According to r²SCAN, intermetallic Tc9Ni (space group P21/m) has a volume of 13.8 Å^3/atom.